Computed values

Calculations on SnVSSe3 (No. 6) (constrained to the VPtSSe3 lattice) with PBE+D3(BJ) yield an average nearest-neighbor distance ⟨d_NN⟩ of 2.449 Å and a mean distance between the tin site and the 6 closest atoms of 2.616 Å.
With PW91, we obtain for a two-dimensional crystal of InS (in-plane strain: +1%, biaxial) a conduction band minimum below the vacuum level of 3.79 eV.
Calculations on Al3Co3WTi (No. 166) with GGA-PBEsol yield a magnetization M of 0.13 μB per atom.
Calculations on Eu7F12Cl2 (P-6) with PBE+U yield a V/N of 16.9 A^3/atom.